{"compound": "PdPtFe₂", "space_group": "Pmmm", "method": "SevenNet-0 (machine-learned potential)", "formation energy [eV/atom]": -0.17}
{"compound": "CuCoAl2", "space_group": "P4/mmm", "method": "DFT-PBEsol", "formation energy [eV/atom]": -0.42}
{"compound": "La₂Au₂GePb", "space_group": "P3m1", "method": "DFT-PBE", "formation energy [eV/atom]": -0.77}
{"compound": "ScLaO₃", "space_group": "P3m1", "method": "DFT-PBEsol", "formation energy [eV/atom]": -3.42}
{"compound": "Sn₃Ga", "space_group": "Fm3̄m", "method": "revPBE", "remark": "doubtful: it includes the strain energy of another functional's geometry", "formation energy [eV/atom]": 0.11}
{"compound": "ordered Mg₀.₅Zn₀.₅TiO₃", "space_group": "R3", "method": "DFT-PBE", "formation energy [eV/atom]": -2.64}
{"compound": "VTiO₄", "space_group": "I4̄m2", "method": "DFT-PBE", "formation energy [eV/atom]": -2.66}
{"compound": "BAl₃AsSb₃", "space_group": "R3m", "method": "DFT-PBE", "formation energy [eV/atom]": 0.02}
{"compound": "MgBa₂Cl₆", "space_group": "P3̄m1", "method": "BLYP+D3(BJ)", "remark": "doubtful: it includes the strain energy of another functional's geometry", "formation energy [eV/atom]": -2.73}
{"compound": "ordered Na₀.₇₅Rb₀.₂₅F", "space_group": "Imma", "system": "Imma ordered phase, 50% dissimilar pairs", "method": "DFT (LDA)", "remark": "doubtful: it includes the strain energy of another functional's geometry", "formation energy [eV/atom]": -2.69}
{"compound": "PtPbBr₆", "space_group": "R3̄m", "method": "SevenNet-l3i5 (machine-learned potential)", "remark": "doubtful: it relaxed to a cell whose proportions differ from the given one's by over 8%", "formation energy [eV/atom]": -0.61}
{"compound": "ordered PbTe₀.₅S₀.₅", "space_group": "P4/mmm", "method": "PET-OMAD-S (machine-learned potential)", "formation energy [eV/atom]": -0.38}
{"compound": "TiTaO₄", "space_group": "Cmmm", "method": "DFT-PBEsol", "formation energy [eV/atom]": -2.96}
{"compound": "Cr₃NbTa₄C₄", "space_group": "Pm", "method": "r²SCAN+rVV10", "remark": "doubtful: it includes the strain energy of another functional's geometry", "formation energy [eV/atom]": -0.33}
{"compound": "CuBaTeF", "space_group": "P4/nmm", "method": "SevenNet-l3i5 (machine-learned potential)", "formation energy [eV/atom]": -1.95}
{"compound": "InBSb2", "space_group": "R3m", "method": "r²SCAN+D4", "remark": "doubtful: it includes the strain energy of another functional's geometry", "formation energy [eV/atom]": 0.37}
{"compound": "fluorite-type Sn₂Pt", "method": "DFT-r2SCAN", "formation energy [eV/atom]": -0.44}
{"compound": "ordered MgS₀.₈Se₀.₂", "space_group": "R3m", "method": "PET-OMAD-S (machine-learned potential)", "formation energy [eV/atom]": -1.37}
{"compound": "Sn₂AlAgO₆", "space_group": "P4/mmm", "method": "DFT-PBE", "formation energy [eV/atom]": -0.96}
{"compound": "ordered Hf₀.₂₅Ti₀.₇₅Si₀.₇₅Ge₀.₂₅", "space_group": "Pm", "method": "DFT-r2SCAN", "remark": "doubtful: it includes the strain energy of another functional's geometry", "formation energy [eV/atom]": -0.75}
{"compound": "CoZnPt₂O₄", "space_group": "P2/m", "method": "DFT (LDA)", "remark": "doubtful: it includes the strain energy of another functional's geometry", "formation energy [eV/atom]": -1.15}
{"compound": "GeTe₂O₆", "space_group": "P2₁/c", "method": "PBE+D3(BJ)", "remark": "doubtful: it includes the strain energy of another functional's geometry", "formation energy [eV/atom]": -1.28}
{"compound": "ordered TiS₁.₅Se₀.₅", "system": "two-dimensional structure", "method": "rVV10", "formation energy [eV/atom]": -1.25}
{"compound": "InScYN₃", "space_group": "I4mm", "method": "DFT-PBE", "formation energy [eV/atom]": -1.06}
{"compound": "Ag₃Na₃K₂Se₄", "space_group": "Cm", "method": "RPBE", "remark": "doubtful: it includes the strain energy of another functional's geometry", "formation energy [eV/atom]": -0.79}
{"compound": "Al₄CuPt", "space_group": "P4/mmm", "method": "DFT-PBE", "formation energy [eV/atom]": -0.33}
{"compound": "SnTi₂HfO₈", "space_group": "Imm2", "method": "WC", "formation energy [eV/atom]": -2.90}
{"compound": "Zn₃CdMg₂O₆", "space_group": "P3m1", "method": "DFT-PBE", "formation energy [eV/atom]": -1.70}
{"compound": "Co₆MoTi", "space_group": "P4/mmm", "method": "DFT-r2SCAN", "remark": "doubtful: it includes the strain energy of another functional's geometry", "formation energy [eV/atom]": 0.01}
{"compound": "Co₂La₂O₃Se₂", "space_group": "I4/mmm", "system": "FM ordering", "method": "DFT-PBE", "remark": "doubtful: it includes the strain energy of another functional's geometry", "formation energy [eV/atom]": -1.84}
{"compound": "Ni₇Ca₃B₂", "space_group": "R3̄m", "method": "DFT-PBE", "formation energy [eV/atom]": -0.34}
{"compound": "NbP₂", "space_group": "I4/mmm", "method": "DFT-PBEsol", "formation energy [eV/atom]": -0.73}